First-principles data

Calculations on a single Pd adatom on the Pt(110) surface with PBEsol yield an adatom–surface-atom exchange energy of 0.113 eV.

Calculations on a single Mo adatom on Mo(110) with Ga in a quarter of its top layer with r2SCAN+rVV10 (remark: the added element's arrangement is assumed) yield an adatom–surface-atom exchange energy of -0.983 eV.

Calculations on a single copper adatom on W(110) whose surface layer is a quarter Pd with r2SCAN+rVV10 (remark: the added element's arrangement is assumed) yield an adatom–surface-atom exchange energy of -0.344 eV.

With r2SCAN+rVV10, we obtain for a single Mo adatom on a single pseudomorphic layer of Pd on Cu(100) (remark: the adatom is metastable, as it's lower once it enters or rearranges the surface; the adatom is partly embedded, or the surface buckles under it; probably depends on the cell's size; functionals disagree on its spin; the added element's arrangement is assumed) an adatom–surface-atom exchange energy of -1.096 eV.

Calculations on a single molybdenum adatom on Ta(110) whose surface layer is a quarter Ga with r2SCAN+rVV10 (remark: the added element's arrangement is assumed) yield an adatom–surface-atom exchange energy of -1.101 eV.

Calculations on a single Cu adatom on the Al(111) surface with r2SCAN+rVV10 yield an adatom–surface-atom exchange energy of -0.345 eV.

Calculations on an adsorbed Ru monomer on a pseudomorphic Cu double layer on Rh(111) with PBEsol (remark: the added element's arrangement is assumed) yield an adatom–surface-atom exchange energy of -1.326 eV.

Calculations on a single Ru adatom on Co(0001) with Au in a quarter of its top layer with RPBE (remark: the added element's arrangement is assumed) yield an adatom–surface-atom exchange energy of -1.004 eV.